Task: estimate the RPBE//r2SCAN+rVV10 result for the reaction CH2CH(CH3)2* → H* + CH2C(CH3)2(g) (β-hydride elimination; the group's β H atom goes to a surface Ge atom that is two bonds from its site) at the two atoms of one dimer (Ge-CH2CH(CH3)2 and Ge-H) on otherwise clean germanium (001)-(2×1) surface (2.56 nm² cell) (remark: not checked against measurements).
Answer: activation barrier 1.35 eV, reverse barrier (from the adsorbed products) 0.50 eV and overall barrier (largest rise from any state to a later one, desorption included) 1.35 eV

Task: estimate the r2SCAN+rVV10 result for the reaction SiH2(g) + H* → SiH3* (insertion in a surface bond) at a surface In atom on H-passivated InN(0001) (H on three top atoms in four, 1.30 nm² cell) (remark: not checked against measurements; no saddle was found; the barrier from the intact adsorbed state is unknown).
Answer: activation barrier (from the start of the path) 0.00 eV

Q: What does HSE06-D3(BJ)//r2SCAN+rVV10 give for the etch step (*O)3SiF + HF(g) + NH3(g) → (*O)2SiF2 + *OH + NH3(g) (HF breaking the Si-O back bond, with NH3 as the proton's relay) on α-quartz SiO<sub>2</sub>(10-10) with 7.6 vicinal silanols per nm² (1.31 nm² cell) (remark: r2SCAN+rVV10 missed its lab check on barriers; a higher saddle may lie on the way; a proton is already shared or passed in the adsorbed state; the reference surface relaxed to a lower form)?
A: The activation barrier (from the adsorbed state) is 1.95 eV.

Task: estimate the RPBE//r2SCAN+rVV10 result for the reaction SiH3CH3(g) → SiH3* + CH3* (dissociative adsorption) at the two atoms of the upper terrace's last dimer (bare Si and bare Si) on otherwise H-passivated Si(001)-2×1 surface with rebonded SB steps (4.73 nm² cell) (remark: r2SCAN+rVV10 missed its lab check on barriers; a bare dimer is flat rather than buckled in some state).
Answer: activation barrier (from the adsorbed state) 1.23 eV, transition-state energy (relative to the separated reactants) 1.39 eV, reverse barrier 3.12 eV and overall barrier (largest rise from any state to a later one) 1.39 eV

Q: What does rev-vdW-DF2//r2SCAN+rVV10 give for the etch step CH3Cl(g) → CH3 (on 1 O) + Cl (on 3 Y) (CH3Cl breaking its C-Cl bond) on bixbyite-structured Y<sub>2</sub>O<sub>3</sub> (111) surface without adsorbates (1.94 nm² cell) (remark: not checked against measurements; a lower path may exist)?
A: The activation barrier (from the adsorbed state) is 1.31 eV, the transition-state energy (relative to the separated reactants) is 0.48 eV and the reverse barrier is 3.43 eV.

Q: What does HSE06-D3(BJ)//r2SCAN+rVV10 give for the reaction CH3* + H* → CH4(g) (recombinative desorption) at two bonded surface atoms (Ga-CH3 and As-H) on otherwise clean GaAs(110) under −1.5% in-plane strain (1.31 nm² cell) (remark: r2SCAN+rVV10 missed its lab check on barriers; a higher saddle may lie on the way)?
A: The activation barrier is 1.59 eV and the reverse barrier (from the adsorbed products) is 1.94 eV.

Q: What does RPBE//r2SCAN+rVV10 give for the etch step *Zn + *OH + HF(g) + NH3(g) → *Zn-F + H2O(g) + NH3(g) (HF turning OH into H2O, with NH3 as the proton's relay, with its F going to Zn) on amorphous InGaZnO<sub>4</sub> slab with an areal density of 6.9 OH per nm² (1.16 nm² cell) (remark: not checked against measurements; a higher saddle may lie on the way; one patch of a glass that a learned potential made; the saddle covers only a later part of the step; the surface is metastable, as it has a lower form)?
A: The activation barrier (from the start of the path) is 0.05 eV and the transition-state energy (relative to the separated reactants) is -0.85 eV.

Task: estimate the HSE06-D3(BJ)//r2SCAN+rVV10 with a ωB97M-V cluster correction result for the reaction N-H* + SiH3(NsBu2) → N-SiH3* + HNsBu2 (first ligand exchange; NsBu2 = di-sec-butylamido) on (0001) face of β-Si<sub>3</sub>N<sub>4</sub> bearing 6.0 NH<sub>2</sub> and 6.0 NH per 100 Å² (1.50 nm² cell) (remark: r2SCAN+rVV10 missed its lab check on barriers).
Answer: activation barrier (from the adsorbed state) 1.54 eV, transition-state energy (relative to the separated reactants) 0.84 eV, reverse barrier (from the adsorbed products) 1.57 eV and overall barrier (largest rise from any state to a later one, desorption included) 1.54 eV

Task: estimate the RPBE//r2SCAN+rVV10 result for the reaction Et* → CH2=CH2* + H* (ligand's decomposition on a metal; following C2H6 → Et* + H) on bare W(110) (1.13 nm² cell).
Answer: activation barrier 0.31 eV and reverse barrier 0.65 eV

Task: estimate the rev-vdW-DF2//r2SCAN+rVV10 result for the etch step (*Sb)2(*SbCl)GaCl → the surface without it + GaCl(g) (GaCl leaving; once the site has reacted with 1 Cl2) on clean GaSb(110) slab (1.58 nm² cell) (remark: not checked against measurements; it's only for a move to another site; the saddle may be that of another motion).
Answer: activation barrier 1.29 eV, reverse barrier (from the adsorbed products) 0.70 eV and overall barrier (largest rise from any state to a later one, desorption included) 1.41 eV

Task: estimate the ωB97M-V//r2SCAN+rVV10 result for the ligand transfer F* + TiCl4 → Cl* + TiFCl3, which hands Cl to a top Ga atom (originally bonded to 3 F and 2 O; already with 2 Cl in place of as many F) on β-Ga<sub>2</sub>O<sub>3</sub>(010) slab with a fluorinated surface holding 11.6 F per nm² (1.37 nm² cell) (remark: r2SCAN+rVV10 missed its lab check on barriers; no saddle was found; the ligand ends on another atom; the surface is metastable, as it has a lower form).
Answer: activation barrier (from the adsorbed state) 0.74 eV

Task: estimate the rev-vdW-DF2//r2SCAN+rVV10 result for the etch step CHF3(g) → CHF2 (on 3 Re) + F (on 1 Re) (CHF3 breaking its C-F bond) on Re (0001) surface, no adsorbates (1.05 nm² cell) (remark: not checked against measurements; a lower path may exist).
Answer: activation barrier (from the adsorbed state) 1.40 eV, transition-state energy (relative to the separated reactants) 1.25 eV, reverse barrier 1.70 eV and overall barrier (largest rise from any state to a later one) 1.40 eV

Q: What does HSE06-D3(BJ)//r2SCAN+rVV10 give for the etch step (*N)(*O)2Si(NH2) + HF(g) + NH3(g) → (*N)(*O)SiF(NH2) + *OH + NH3(g) (HF breaking the Si-O back bond, with NH3 as the proton's relay) on amorphous Si2N2O with 1.7 NH2, 3.4 OH and 3.4 NH per nm² (at the Si that starts bonded to O at 1.63, O at 1.64, N at 1.71 and N at 1.72 Å, whose 1.63 Å bond breaks, 1.18 nm² cell) (remark: r2SCAN+rVV10 missed its lab check on barriers; a higher saddle may lie on the way; a proton is already shared or passed in the adsorbed state; its edge-sharing tetrahedra may be unusually reactive; one patch of a glass that a learned potential made; one site of one small amorphous model; other bonds change too; the saddle covers only a later part of the step; the surface is metastable, as it has a lower form)?
A: The activation barrier (from the adsorbed state) is 1.16 eV.

Q: What does RPBE//r2SCAN+rVV10 give for the etch step CCl4(g) → CCl3 (near the surface, with no covalent bond to it) + Cl (on 2 Zr), where the CCl3 is held as a cation (CCl4 breaking its C-Cl bond) on uncovered monoclinic ZrO<sub>2</sub> (001) (1.07 nm² cell) (remark: not checked against measurements; the saddle may be that of another motion; the surface is metastable, as it has a lower form)?
A: The activation barrier (from the adsorbed state) is 0.84 eV, the transition-state energy (relative to the separated reactants) is 1.21 eV, the reverse barrier is 0.08 eV and the overall barrier (largest rise from any state to a later one) is 1.21 eV.

Q: What does ωB97M-V//r2SCAN+rVV10 give for the reaction O-Co(C5H5)* + H2O → O-Co(OH)* + CpH (co-reactant's ligand exchange; following O-H* + CoCp2 → O-Co(C5H5)* + CpH; the grafted Co is bonded to two O of the surface) on hydroxylated monoclinic HfO2(-111), with 2.3 terminal OH and 2.3 bridging OH per nm² (1.31 nm² cell) (remark: r2SCAN+rVV10 missed its lab check on barriers; a spin crossing wasn't calculated; the barrier may be largely the molecule's release from another site)?
A: The activation barrier (from the adsorbed state) is 1.48 eV, the transition-state energy (relative to the separated reactants) is 0.10 eV, the reverse barrier (from the adsorbed products) is 0.63 eV and the overall barrier (largest rise from any state to a later one, desorption included) is 1.61 eV.

Task: estimate the rev-vdW-DF2//r2SCAN+rVV10 result for the reaction SiH2Cl* → SiH2* + Cl* (decomposition of an adsorbed fragment; the group's Cl moves to a surface Si atom that is three or more bonds from its site, and its Si atom bonds to a surface Si atom that is two bonds from its site) at the two atoms of one dimer (Si-SiH2Cl and Ge-Cl) on otherwise clean silicon (001)-(2×1) surface (2.36 nm² cell) (remark: r2SCAN+rVV10 missed its lab check on barriers; a state with two lone dangling bonds may have a lower, spin-polarized form; the reference surface relaxed to a lower form).
Answer: activation barrier 0.49 eV and reverse barrier 0.75 eV

Task: estimate the r2SCAN+rVV10 result for the etch step *RuI + *I → RuI2(g) (the Ru is an adatom, and takes I from the terrace) on Ru(0001) with 4.0 I/nm² on the terrace (1.01 nm² cell) (remark: not checked against measurements).
Answer: activation barrier 0.27 eV and reverse barrier (from the adsorbed products) 0.07 eV

Q: What does rev-vdW-DF2//r2SCAN+rVV10 give for the reaction SiH2(NEt2)2 → SiH2(NEt2)* + NEt2* (dissociative adsorption) on unpassivated TiN(100) surface (1.16 nm² cell) (remark: r2SCAN+rVV10 missed its lab check on barriers; crowded by its periodic images; its electronic state is in doubt)?
A: The activation barrier (from the adsorbed state) is 1.47 eV, the transition-state energy (relative to the separated reactants) is -0.85 eV, the reverse barrier is 0.32 eV and the overall barrier (largest rise from any state to a later one) is 1.47 eV.

Task: estimate the rev-vdW-DF2//r2SCAN+rVV10 result for the etch step CH3Cl(g) → CH3 (on 3 Co) + Cl (on 3 Co) (CH3Cl breaking its C-Cl bond) on Co (0001) surface, no adsorbates (0.84 nm² cell) (remark: not checked against measurements; a higher saddle may lie on the way; the saddle covers only a later part of the step; the saddle may be that of another motion).
Answer: activation barrier (from the start of the path) 0.27 eV and transition-state energy (relative to the separated reactants) -1.84 eV

Q: What does rev-vdW-DF2 on r2SCAN+rVV10 geometries give for the reaction Y-O + NH3 → Y-NH2 + H-O of one molecule with one Y-O bond in vitreous Y<sub>2</sub>Si<sub>2</sub>O<sub>7</sub> (at the bond with the lowest transition state found) (remark: barely checked against measurements; a learned potential made the glass; probably about 0.2 eV too low, to judge by coupled cluster on molecules; the search is unsure in glasses with a metal; the attacked bond doesn't fully break)?
A: The activation barrier (from the molecule's lowest state beside the bond) is 0.75 eV.

Q: What does r2SCAN+rVV10 give for the reaction Mg-O + NH3 → Mg-NH2 + H-O of one molecule with one Mg-O bond in amorphous CaMgSi2O6 (at the bond with the lowest transition state found) (remark: barely checked against measurements; a learned potential made the glass; probably about 0.2 eV too low, to judge by coupled cluster on molecules; the search is unsure in glasses with a metal; not counting bonds whose product is barely a minimum)?
A: The activation barrier (from the molecule's lowest state beside the bond) is 1.29 eV.

Q: What does PBE0-D3(BJ) on r2SCAN+rVV10 geometries give for the reaction Hf-N + HCl → Hf-Cl + H-N of one molecule with one Hf-N bond in vitreous Hf<sub>2</sub>Si<sub>2</sub>O<sub>5</sub>N<sub>2</sub> (at the bond with the lowest transition state found) (remark: barely checked against measurements; a learned potential made the glass; probably about 0.2 eV too low, to judge by coupled cluster on molecules; the search is unsure in glasses with a metal; the molecule may have easier ways to react; the attacked bond doesn't fully break)?
A: The activation barrier (from the molecule's lowest state beside the bond) is 0.47 eV.

Task: estimate the HSE06-D3(BJ)//r2SCAN+rVV10 result for the ligand transfer F* + SiCl(CH3)3 → Cl* + SiF(CH3)3, which hands Cl to a top Al atom (originally bonded to 5 F) on alpha-AlF<sub>3</sub> (01-12), 5-fold coordinated site (1.92 nm² cell) (remark: r2SCAN+rVV10 missed its lab check on barriers).
Answer: activation barrier (from the adsorbed state) 0.67 eV, transition-state energy (relative to the separated reactants) -0.43 eV and reverse barrier (from the adsorbed products) 0.66 eV

Q: What does rev-vdW-DF2//r2SCAN+rVV10 give for the etch step *TaF3 + *F → TaF4(g) (the Ta is an adatom, and takes F from the terrace) on Ta(110) with 0.8 F per nm² on its terrace (1.23 nm² cell) (remark: not checked against measurements; a higher saddle may lie on the way; its electronic state is in doubt)?
A: The activation barrier is 0.45 eV.

Q: What does r2SCAN+rVV10 give for the etch step CH3Cl(g) → CH3 (on 1 O) + Cl (on 1 Al), with the surface's O-Al and O-Al formed (CH3Cl breaking its C-Cl bond) on bare α-Al2O3(0001) (1.37 nm² cell) (remark: not checked against measurements)?
A: The activation barrier (from the adsorbed state) is 1.12 eV, the transition-state energy (relative to the separated reactants) is 0.16 eV and the reverse barrier is 2.04 eV.

Q: What does r2SCAN+rVV10 give for the etch step F2(g) → 2 F (near the surface, with no covalent bond to it), with none of the surface's bonds parted, where those two aren't free atoms, but lie 1.9 Å apart as the molecule's anion (the first reaction of F2 near the C-C dimer bond of (*C)2(*CH)CH) on mono-H diamond(100)-(2×1), one H per dimer atom (1.01 nm² cell) (remark: this method missed its lab check on barriers; another bond may react more easily; no saddle was found)?
A: The activation barrier (from the start of the path) is 0.00 eV.

Task: estimate the RPBE//r2SCAN+rVV10 result for the reaction OMe* → O* + CH3* (ligand's decomposition on a metal; following MeOH → OMe* + H) on uncovered Pt(111) surface (1.07 nm² cell) (remark: not checked against measurements; its electronic state is in doubt).
Answer: activation barrier 1.39 eV and reverse barrier 1.47 eV

Q: What does RPBE//r2SCAN+rVV10 give for the reaction BH3(g) + H* → BH2* + H2(g) (exchange with a surface group; the two bonds swap partners) at a surface Sn atom next to Ge on H/Ge(001)-(2×1) (2.56 nm² cell) (remark: not checked against measurements; no saddle was found)?
A: The activation barrier (from the adsorbed state) is 0.80 eV.

Q: What does r2SCAN+rVV10 give for the reaction Si-H + HCl → Si-Cl + H2 of one molecule with one Si-H bond in hydrogenated a-Si containing 10 atomic percent hydrogen (represented by H<sub>12</sub>Si<sub>108</sub>) (at one 1.49 Å bond picked for a low transition state, with the attacked Si bonded to H at 1.49, Si at 2.40, Si at 2.44 and Si at 2.47 Å, and the leaving H to 1 Si) (remark: barely checked against measurements; a learned potential made the glass; other bonds change too; probably about 0.2 eV too low, to judge by coupled cluster on molecules; the highest of 2 saddles; a higher saddle may lie on the way)?
A: The activation barrier (from the molecule's lowest state beside the bond) is 1.02 eV.

Task: estimate the HSE06-D3(BJ)//r2SCAN+rVV10 result for the reaction GaCl3(g) → GaCl2* + Cl* (dissociative adsorption; GaCl2 goes to the P atom and Cl to the Ga atom) at two bonded surface atoms (bare Ga and bare P) on adsorbate-free GaP(110) (1.25 nm² cell) (remark: r2SCAN+rVV10 missed its lab check on barriers).
Answer: activation barrier (from the adsorbed state) 0.78 eV, transition-state energy (relative to the separated reactants) -1.89 eV, reverse barrier 0.21 eV and overall barrier (largest rise from any state to a later one) 0.78 eV

Task: estimate the rev-vdW-DF2//r2SCAN+rVV10 result for the ligand transfer O* + SiF4 → O-SiF3* + F*, which hands F to a top Sn atom (originally bonded to 5 O) on clean rutile SnO<sub>2</sub>(110) surface (1.29 nm² cell) (remark: not checked against measurements; sensitive to the slab's thickness).
Answer: activation barrier (from the adsorbed state) 0.00 eV, transition-state energy (relative to the separated reactants) -0.60 eV, reverse barrier 0.86 eV and overall barrier (largest rise from any state to a later one) 0.00 eV

Q: What does HSE06-D3(BJ)//r2SCAN+rVV10 give for the ligand transfer F* + AlCl(CH3)2 → Cl* + AlF(CH3)2, which hands Cl to a top Li atom (originally bonded to 5 F) on LiF(100) (1.18 nm² cell) (remark: r2SCAN+rVV10 missed its lab check on barriers; no saddle was found)?
A: The activation barrier (from the adsorbed state) is 1.60 eV.